crystal  system  functional  remark  log10 of the reactive sticking probability at 300 °C, assuming no blocking by the layer
Ir(211) surface step CH3OH(a) → CH3O(a) + H(a) (1.6 MeCp/nm² preadsorbed)  1.82 nm² cell  harmonic transition-state theory on optB88-vdW//rev-vdW-DF2  the same calculation in rev-vdW-DF2 missed its lab check on clean surfaces' barriers; any barrier to entering the layer is left out  -0.1
2,3-dimethylbutadiene (dmbd) ligand-loss step Ru(dmbd)(CO)3* → Ru(CO)3* + dmbd* on Ru(0001) precovered with 3.8 CO per nm²  1.59 nm² cell, dmbd: 2,3-dimethylbutadiene  harmonic transition-state theory on RPBE//rev-vdW-DF2  the barrier may be far too high, as the top wasn't joined to the reactant; no saddle, as the path falls straight to the products; may be too fast, as any rise to the separated fragments isn't counted  -12.5
(CH3)3CNH2(ads) → (CH3)3CNH(ads) + H(ads) on Mo(110) at an O precoverage of 10.7 nm⁻²  1.12 nm² cell  harmonic transition-state theory on r2SCAN+rVV10//rev-vdW-DF2  the same calculation in rev-vdW-DF2 missed its lab check on clean surfaces' barriers; the layer has a lower arrangement that the search missed; the barrier may be too high, as the path starts above the reactants' lowest state; the layer rearranges into a higher form than its reference, and a lower one may exist; any barrier to entering the layer is left out; may be too fast, as any rise to the separated fragments isn't counted  -2.5
HCOOH* dissociating to HCOO* + H* on Rh(111) at 2.5 Me-amd/nm²  1.57 nm² cell, Me-amd: N,N'-dimethylacetamidinate  harmonic transition-state theory on r2SCAN+rVV10//rev-vdW-DF2  the same calculation in rev-vdW-DF2 missed its lab check on clean surfaces' barriers; any barrier to entering the layer is left out; the slab's lower magnetic state isn't used  0.0